Calculated properties

r2SCAN meta-GGA gives Ba3MgTa2O9 (space group P-3m1) (at 6 GPa) (remark: doubtful) a directionally averaged hole effective mass (harmonic mean) of 1.276 m_0.